Simulation summary

| Compound | Symmetry | Theory | Mean distance d_avg of the 11 nearest atoms from the Sn site [angstrom] |
|---|---|---|---|
| VNi2Sn | P2_1/m, #11 | r2SCAN | 2.737 |